DFT results

| Formula | Case | Functional | Remark | Result |
|---|---|---|---|---|
| Ru(CH2CHCHCH2)(PhEt)/purge/N2O/purge sequence for thermal Ru ALD on Ru(0001) | doses: 10 Pa for 2 s then 100 Pa for 10 s, with 5 s purges, PhEt: ethylbenzene | a mean-field microkinetic model on optB88-vdW//rev-vdW-DF2 (worse than guessing on published processes) | this model missed its lab check; the precursor already loosens a ligand as it lands; the model has no sink for the precursor's carbon, so any that stays limits growth; near this end, may be a numerical spike | lower limit of the ALD temperature window (scanned from 50 to 400 °C) 325 °C |
| F/Mo(110) with 3.6 F atoms nm⁻² adsorbed on the originally clean surface | 0.84 nm² supercell | r2SCAN+rVV10 | - | pre-modification mean Bader charge of surface Mo that becomes bonded to 1 added F -0.07 e; post-modification mean Bader charge of surface Mo bound to 1 added F 0.17 e; d_bb(Mo–Mo), mean over intact back bonds, before modification, surface Mo bonded to 1 added F 2.695 angstrom; final mean length of surviving Mo–Mo back bonds at surface Mo coordinated by 1 added F 2.713 angstrom |